First-principles data

We ran r2SCAN-L on Ta2WVS8 (space group P-6m2) and found that its spin polarization P close to the Fermi level is -15.96 % and its maximum site-projected spin moment is 0.969 Bohr magnetons. We ran r2SCAN+SOC on Ga3BN2P2 (space group P3m1) and found that its calculated bandgap energy is 0.0 eV.